DFT results

Crystal  System  Theory  Remark  Result
reaction of adsorbed N,N'-dimethylacetamidinate with adsorbed NH₃ to give adsorbed N,N'-dimethylacetamidine and adsorbed NH₂ on Ir(111)  HMe-amd: N,N'-dimethylacetamidine, Me-amd: N,N'-dimethylacetamidinate  optB88-vdW//rev-vdW-DF2  not checked against measurements  ΔE_rxn (species adsorbed separately) 0.54 eV
reaction TiCpCl3* + H* → TiCpCl2* + HCl* on Al-terminated Al3Ti(110)  -  rev-vdW-DF2  this method puts whole depositions too far uphill  ΔE_rxn (species adsorbed separately) 0.46 eV
the reaction CH* → C* + H* on Si-terminated TiSi(210) (axes b < c < a)  -  optB88-vdW//rev-vdW-DF2  not checked against measurements; the surface itself rearranges  ΔE_rxn (species adsorbed separately) 0.70 eV
elementary step CH₂CHCHCO* + O* → CHCHCHCO* + OH* on Rh(211)  -  r2SCAN+rVV10//rev-vdW-DF2  not checked against measurements; the slab's lower magnetic state isn't used  ΔE_rxn (species adsorbed separately) -0.33 eV
elementary step CH₂CC* + O* → CHCC* + OH* on Co(0001)  -  r2SCAN+rVV10//rev-vdW-DF2  not checked against measurements  ΔE_rxn (species adsorbed separately) 0.22 eV
Si(001)-(2×1) with H on the surrounding sites and one subsurface Sn atom right under the reaction site  reaction Cl* + H* → HCl(g) (recombinative desorption) at the two atoms of one dimer (Si-Cl and Si-H), 2.36 nm² surface cell  r2SCAN+rVV10  not checked against measurements  reaction energy ΔE_r to the isolated products 2.97 eV
bare W(110)  reaction [C2H5S]* + Hf(NMe2)4 → NMe2* + [C2H5S]Hf(NMe2)3 (Hf(NMe2)4 = tetrakis(dimethylamido)hafnium) at a full inhibitor layer of diethyl sulfide (bound by Et2S → C2H5S* + C2H5*; 2.7 per nm²), less one molecule per cell,, 1.48 nm² cell  rev-vdW-DF2//r2SCAN+rVV10  not checked against measurements  ΔE, separated reactants → adsorbed products 0.17 eV; overall reaction energy, separated reactants to separated products 0.90 eV
Si(111) capped by a monolayer of F, one on each topmost Si  etch step (*Si)2SiF2 + F(g) → (*Si)SiF3 + *Si• (F• breaking the Si-Si back bond; once the site has reacted with 1 F2), 1.15 nm² surface cell  rev-vdW-DF2//r2SCAN+rVV10  not checked against measurements; an adsorbed atom starts beneath the surface; the path was followed in a higher electronic state  E(product) − E(separated reactants) -4.36 eV
clean Cu(111)  reaction [C5H9O2]* + Hf(NMe2)4 → NMe2* + [C5H9O2]Hf(NMe2)3* (Hf(NMe2)4 = tetrakis(dimethylamido)hafnium) at a full inhibitor layer of pivalic acid (bound by tBuCOOH → C5H9O2* + ½ H2; 3.4 per nm²), 1.48 nm² supercell  rev-vdW-DF2//r2SCAN+rVV10  not checked against measurements  ΔE, separated reactants → adsorbed products 0.08 eV
x = 1.5 composition of a-SiOₓ modeled by Si₄₄O₆₆  reaction Si-Si + H2O → Si-OH + H-Si of one molecule with one Si-Si bond, minimum over the sampled bonds of this type  r2SCAN on r2SCAN+rVV10 geometries  the same calculation in r2SCAN+rVV10 missed its lab check on reaction energies; the glass is a bond-switching model  energy of the product minus that of the free molecule plus the empty glass -1.30 eV
Hf(NH)Cl* dissociation to HfNCl* + H* on the HfN(100) surface exposing both Hf and N  -  optB88-vdW//rev-vdW-DF2  this method puts whole depositions too far uphill; the program warned about an electronic state  ΔE_rxn (species adsorbed separately) 0.36 eV
SiH₃I(ads) → SiH₂I(ads) + H(ads) on Si-terminated IrSi(011) (axes b < a < c)  -  rev-vdW-DF2  not checked against measurements  ΔE_rxn (species adsorbed separately) -1.71 eV